Calculated properties

formula  system  method  remark  result
a vacancy of S in free-standing monolayer SnS (puckered)  -  dielectric-dependent range-separated hybrid r²SCAN  a charge is only barely stable; such values missed their lab check  charge-state transition level (+1/0) referenced to the VBM 1.24 eV; charge-state transition level (+1/0) under the CBM 1.84 eV; vacuum-referenced (+1/0) charge transition level -4.43 eV
clean Mo(100) + 5.1 Cl/nm²  recoil ejection of MoCl from the surface, 8.187 eV outward recoil normal to the surface applied to all of MoCl including shared ligands, one trajectory, 9 Mo-Mo and 1 Cl-Mo bonds to the surface, Mo 2.12 Å below the highest atom, A = 0.79 nm², T = 0 K  r²SCAN molecular dynamics  -  vertical displacement of MoCl at 176.04 fs 3.51 Å; vertical displacement of MoCl at 229.62 fs 4.02 Å
single niobium adatom on a bare MgO(100) surface  -  rev-vdW-DF2  the same calculation in r2SCAN+rVV10 missed its lab check on metal adatoms  energy of adsorption from the free atom (negative for stable adsorption) -1.654 eV
a-Hf2Si2O5N2  reaction Hf-O + H2 → Hf-H + H-O of one molecule with one Hf-O bond, at one 2.11 Å bond picked for a low product, with the attacked Hf bonded to 4 O and 2 N, and the leaving O to 3 Hf at angles of 91° and 122° to the bond  r²SCAN+rVV10  a learned potential made the glass  ΔZPE of the pre-reaction complex (vs. free molecule + bare glass) 0.22 eV; zero-point energy correction to the transition-state energy relative to the free gas and the empty glass 0.15 eV